Simulation summary

compound; space group; system; theory; remark; result
α-quartz O2Si; P3221; complex of the O self-interstitial and Ge substituting for Si, charge +2, spin 1, about C1 symmetry, nucleus: Ge with 4 O at 1.69 to 1.91 Å, part of the defect, 3.3 Å from the atom with the most spin; HSE06; the isotropic part lacks core polarization; "isotropic component of the germanium-73 hyperfine tensor 0.24 MHz; ⁷³Ge dipolar hyperfine constant T (A∥ = a_iso + 2T) -0.07 MHz"
a free-standing (100) film of 6 cation layers cut from β (C2/m) Ga2O3; -; indexed on a 12.2 × 3.0 × 5.8 Å cell, 2×1 cell, with 1 H2O taken up on each face per 35 Å² cell; LDA on r2SCAN+rVV10 geometries; the same calculation in r2SCAN+rVV10 missed its lab check; "surface energy (mean of both faces, relative to the crystal and free H2O at 0 K) 0.35 J/m^2; adsorption energy per H2O relative to the bare film (negative if favorable) -0.940 eV"
rutile-phase TiO2 containing 2 Al in place of Ti and 1 vacant O site per 8 formula units; -; lowest-energy config. found, (110) film, -1% biaxial strain, SG Cm, ideal rutile axes a ≤ b, single-domain, 0 K, const. strain; PBEsol; "the same calculation in r2SCAN+rVV10 missed its lab check; the cell is polar, so this may be a frozen ferroelectric's response; undoped rutile TiO2 comes out much too soft"; "large-signal out-of-plane permittivity over ±1 MV/cm 25.6; through-thickness polarization induced by a 1 MV/cm field (polarity with the weaker response) 2.11 μC cm⁻²; out-of-plane energy storage density at 1 MV/cm (stiffer polarity) 1.04 J/cm³"
the first transition state in the aqueous cleavage of the Si-N bond of Si(NHSiH3)(NH2)2-NH2 (a cluster model of silicon nitride) by HF with H3O⁺; -; "3 further explicit waters, etchant at 1 mol/L, its parts already together, associative path; at this point: Si-O forms"; ωB97M-V/SMD//B3LYP-D4; -; "Si-N Wiberg bond order (bond to the leaving group) 0.93; IAO partial charge of the central Si 1.77 e; intrinsic atomic orbital (IAO) charge of the departing nitrogen -1.02 e; WBI of the forming Si–O bond 0.10"
Al2Ca; Fd-3m; randomly located calcium vacancy defects (V_Ca), 5.9 defects per 100 lattice sites, i.e. 18% of the Ca sublattice, static lattice, directionally averaged; PBEsol + Kubo-Greenwood; not checked against measurements; "electrical resistivity in the T → 0 limit 20.8 μΩ·cm; ratio of residual resistivity ρ0 to defect content 3.5 μΩ cm per % of sites"
hydroxylated α-Al2O3(0001), with 15.3 bridging OH per nm²; -; "C atom (in C4H10Al; bonded to 3 H and C; one of 2 alike) of the adsorbed product of the step O-H* + AlEt3 → O-AlEt2* + C2H6, coverage 0.73 per nm²"; HSE06 ΔSCF on r2SCAN+rVV10 geometries; "not checked against measurements; the product may have lower forms"; EB(C 1s) − EB(C 1s of C bonded to 3 H and C in gaseous AlEt3) -1.57 eV
hydroxylated monoclinic HfO2(-111), with 2.3 terminal OH and 2.3 bridging OH per nm²; -; "N atom (in C6H16HfN2; bonded to 2 C and Hf) of the adsorbed product of the step O-H* + O-Hf(NEtMe)3* → (O)2Hf(NEtMe)2* + HNEtMe (earlier: Hf(NEtMe)4 binds at O-H and loses NEtMe as HNEtMe), coverage 0.76 per nm²"; r2SCAN on r2SCAN+rVV10 geometries; the product may have lower forms; "ground-state QTAIM charge of N -1.31 e; final-state partial charge on N from Bader analysis, including the charge of the core hole -1.20 e; core-hole-induced increase in the adsorbate's Bader electron count (overestimates CT) 0.22"
the reaction cyclo[C(CH2CH3)(O)CHCHCHCH]* → CH3CH2C(O)CHCHCHCH* on Co(0001); -; -; harmonic transition-state theory on RPBE//rev-vdW-DF2; -; "log10 k_fwd (s⁻¹) at 200 °C 7.4; log10 k_fwd (s⁻¹) at 300 °C 8.4; log10 k_fwd (s⁻¹) at 400 °C 9.1; log10(k_−1/s⁻¹), reverse step, T = 300 °C 7.1"
diamond (C); -; Fe at an interstitial site, charge state +1, 1 unpaired electron; PBEsol; from a small supercell, whose images affect the defect strongly; "on-site force constant of Fe along the softest direction 43.8 eV/Å²; on-site IFC of Fe (intermediate axis) 50.1 eV/Å²; on-site force constant of Fe along the stiffest direction 70.3 eV/Å²"
zincblende InSb; -; B substituting for Sb, dopant-favourable growth limit, (Δμ_B, Δμ_Sb) = (0, -0.41) eV with respect to the elements; r2SCAN+rVV10 with HSE06 band edges + a hydrogenic model with r2SCAN's band mass; "an unsure finite-size correction; not checked against measurements"; "defect formation energy at the valence band maximum (q = 0) 2.84 eV; defect formation energy at the valence band maximum (q = -1) 2.85 eV"
the reaction RuO(C6H6)* → Ru(C6H6)* + O* on Ru(0001); -; -; rev-vdW-DF2; this method missed its lab check; transition-state energy relative to the adsorbed reactant 0.29 eV
gas-phase dissociative electron attachment e⁻ + Y(OMe)2 → Y(OMe) + OCH3⁻; -; -; ωB97M-V//ωB97X-D3(BJ); not checked against measurements; 0 K thermochemical threshold energy 2.80 eV
BePd2; I4/mmm; after r2SCAN structural relaxation; HSE06 + Boltzmann transport with a constant mean free path; not checked against measurements; "transverse ordinary magnetoresistance Δρ/ρ0 (three-axis mean, B × mean free path = 100 T·nm) 0.30 %; transverse ordinary magnetoresistance Δρ/ρ0 (three-axis mean, B × mean free path = 1000 T·nm) 13 %; three-axis-averaged longitudinal orbital magnetoresistance at Bλ = 100 T·nm 0.12 %; three-axis-averaged longitudinal orbital magnetoresistance at Bλ = 1000 T·nm 3.9 %"
near-interface Ga dangling bond with three N back-bonds at Si3N4 on both polar faces of GaN; -; 0.6 Å into the GaN from interface 1, the Ga face, (0001), of GaN against Si3N4, total charge 0, reaction: Ga-H + HF → Ga-F + H2; r2SCAN+rVV10; "one path at one site in one model; not checked against measurements"; "energy of the reaction's starting structure, taking the isolated uncharged passivated site plus HF in vacuum as zero 1.38 eV; product-state energy referenced to the isolated neutral passivated defect and gaseous HF 0.50 eV; ΔE of reaction, isolated reactants to isolated products -1.53 eV"
O(2×1)/W(110) with threefold-hollow adsorption at θ_O = 0.5; -; "surface O atom (bonded to 3 W; level with the surface's top heavy atom; one of 8 alike)"; r2SCAN on r2SCAN+rVV10 geometries; -; "ground-state QTAIM charge of O -1.12 e; final-state partial charge on O from Bader analysis, including the charge of the core hole -0.76 e"
bare NiAl(110); -; "Cl atom (bonded to Zr, and to Al of the surface; one of 4 alike) of intact adsorbed ZrCl4, coverage 1.08 per nm²"; r2SCAN+rVV10; -; "d(Cl–Zr) 2.49 Å; Cl(adsorbate)-Al(surface) bond distance 2.54 Å; height relative to the topmost heavy atom of the surface before adsorption 2.6 Å"
low-density a-InGaZnO4 model with ρ = 5.53 g·cm⁻³; -; "O atom (bonded to 2 In and 1 Ga; to 3 In and 1 Ga without the defect; 2.88 Å from the defect) at interstitial H (charge -1; as a hydroxyl; nearest metals Zn at 2.4 Å, Ga at 2.4 Å, Ga at 2.5 Å, Ga at 2.6 Å and In at 2.7 Å)"; LAK on r2SCAN geometries; "such values missed their lab check; a learned potential made the glass; metals trap two of the electrons, and in HSE06 such forms are almost never as stable as charge +1; includes a lasting rearrangement of the glass"; ¹⁷O quadrupole coupling constant (C_Q) 3.89 MHz
neutral N atom interacting with a neutral Ag atom in vacuum; -; lowest-lying state found, classical elastic scattering, repulsive part of the interaction, vs. relative kinetic energy; scalar-relativistic r2SCAN; not checked against measurements; "elastic momentum-transfer cross section Qm at 100 eV 2.60 Å²; elastic momentum-transfer cross section Qm at 300 eV 1.55 Å²; elastic momentum-transfer cross section Qm at 1000 eV 0.784 Å²; elastic momentum-transfer cross section Qm at 3000 eV 0.351 Å²"
gas-phase dissociative electron attachment e⁻ + LaCl2(OMe) → LaCl(OMe)⁻ + Cl; -; -; B2GP-PLYP-D3(BJ)//ωB97X-D3(BJ); not checked against measurements; 0 K thermochemical threshold energy 4.34 eV
the reactant complex of the gas-phase ligand exchange Nb(CH3)3Cl2 + AlCl3 → Nb(CH3)2Cl3 + Al(CH3)Cl2; -; singlet; ωB97X-D3(BJ); -; "Al-C bond distance (bond that forms during the reaction) 3.49 Å; bond order (Mayer) of the Al–C bond formed on going from reactants to products 0.00"
monoclinic ZrO2(-111) hydroxylated to 4.5 bridged OH groups/nm²; -; "C atom (in C7H11HfN; bonded to H, 2 C and Hf; one of 5 alike) of the adsorbed product of the step O-H* + O-Hf(C5H5)(NMe2)2* → (O)2Hf(C5H5)(NMe2)* + HNMe2 (earlier: HfCp(NMe2)3 binds at O-H and loses NMe2 as HNMe2), surface coverage 0.75 nm⁻²"; r2SCAN on r2SCAN+rVV10 geometries; the product may have lower forms; "ground-state QTAIM charge of C -0.20 e; final-state partial charge on C from Bader analysis, including the charge of the core hole -1.29 e; core-hole-induced increase in the adsorbate's Bader electron count (overestimates CT) 0.18; difference between the highest and lowest initial-state C 1s shifts of like atoms 0.09 eV"
HCl attack on a SiF3-OSiH3 cluster representing SiO2 with Si–O bond rupture in aqueous medium; -; associative mechanism, 3 additional explicit waters, preformed etchant complex at 1 mol/L; ωB97M-V/SMD//B3LYP-D4; this method missed its lab check; "IM3 adduct electronic energy (vs. free reactants) -20.1 kJ mol⁻¹; electronic energy of the fourth transition state relative to the separated reactants (Si-O breaks and H transfer) 15.4 kJ/mol; product complex (PC) electronic energy relative to infinitely separated reactants -4.3 kJ mol⁻¹"
neutral H atom interacting with a neutral Cu atom in vacuum; -; pair energy minus the sum of the isolated-atom energies, lowest state found; scalar-relativistic PBE0; not checked against measurements; "pair potential V(r) at r = 0.05 Å 5742.4 eV; pair potential V(r) at r = 0.07 Å 3616.4 eV; pair potential V(r) at r = 0.1 Å 2130.2 eV; pair potential V(r) at r = 0.125 Å 1496.3 eV; pair potential V(r) at r = 0.15 Å 1101.8 eV; pair potential V(r) at r = 0.2 Å 644.8 eV"
bare Cu(111) vs. a-SiO2 (4.1 OH/nm²); -; "initial uptake of trichloro(cyclopentadienyl)hafnium after the inhibitor aniline (100 Pa; a full layer wherever it stays), precursor pressure of 10 Pa"; transition-state theory on r2SCAN+rVV10 (no better than guessing on published processes); "this method missed its lab check on sticking probabilities; first steps on ideal surfaces, not a film's selectivity; one patch of a glass that a learned potential made; the limits are for a further step that takes 1 s or no time; the slab has a lower form; this approach missed its lab check on selectivity; uptake on Cu(111) is rough; uptake on SiO2 may be too low"; "lower bound on the orders of magnitude by which uptake is faster on Cu(111) than on SiO2 at 150 °C -41.3; lower bound on the orders of magnitude by which uptake is faster on Cu(111) than on SiO2 at 250 °C -33.2; lower bound on the orders of magnitude by which uptake is faster on Cu(111) than on SiO2 at 350 °C -4.8; upper limit of the log10 uptake-rate ratio Cu(111)/SiO2 at 150 °C -23.8; upper limit of the log10 uptake-rate ratio Cu(111)/SiO2 at 250 °C -19.0; upper limit of the log10 uptake-rate ratio Cu(111)/SiO2 at 350 °C 2.8"